Simulation summary

We ran one-shot HSE06 on r2SCAN+rVV10 orbitals and geometries on an unsupported 6-cation-layer (001) slab cleaved from ferroelectric o-ZrO2 (Pca21) (NH-for-O substitution on both sides, 1 per side per 27 Å² cell, polar c-axis, sides named by the as-cut polarization direction) (remark: not checked against measurements; the film left that phase as it relaxed, and what it became depends on the search) and found that its excess energy normalised to surface area, averaged over both sides, taking the crystal and free NH3 and H2O at 0 K as zero is 1.939 J/m^2 and its energy with respect to the bulk monoclinic (P21/c) phase and isolated NH3 and H2O molecules at 0 K is 600.7 meV per cation. When an unsupported 5-cation-layer (111) slab cleaved from ferroelectric o-Hf0.5Zr0.5O2 (Pca21) (2 H2O adsorbed for every 45 Å² of each face, alternately stacked Hf and Zr planes, polar direction parallel to c) is calculated with PBEsol on r2SCAN+rVV10 geometries (remark: not checked against measurements; includes the effect of the field from its faces' net charge), the surface excess energy per unit area relative to the parent crystal and gaseous H2O at 0 K, averaged over both sides is 0.369 J/m^2 and the excess energy over the bulk monoclinic (P21/c) polymorph and free H2O molecules at 0 K is 159.7 meV per cation. When an unsupported 8-cation-layer (101) slab cleaved from ferroelectric o-HfO2 (Pca21) (polar axis c, with 1 × (3 O replaced by 2 N) on each face per 36 Å² cell, faces named by its polarization as cut) is calculated with PBEsol on r2SCAN+rVV10 geometries (remark: not checked against measurements; the film left that phase as it relaxed, and what it became depends on the search), the excess energy normalised to surface area, averaged over both sides, taking the crystal and free NH3 and H2O at 0 K as zero is 3.496 J/m^2, the energy with respect to the bulk monoclinic (P21/c) phase and isolated NH3 and H2O molecules at 0 K is 1052.7 meV per cation, the substitution energy relative to the bare film per 3 O replaced with 2 N, with NH3 as reactant and H2O as product (negative if favourable) is 3.467 eV and the vacuum level on the side the polarization points toward minus that on the opposite side is 0.01 eV.